Simulation summary

Q: What does r2SCAN+rVV10 shifted to the HSE06 gap give for C6H6BIO2 (P-1, #2)?
A: The onset of direct absorption at 1 per μm is 4.40 eV, the computed onset above band gap is 0.13 eV, the onset of direct absorption at 10 per μm is 4.53 eV, the direct absorption at 589 nm is 0.00 per μm and the efficiency of an ideal solar cell 0.5 μm thick by direct absorption is 0.0 %.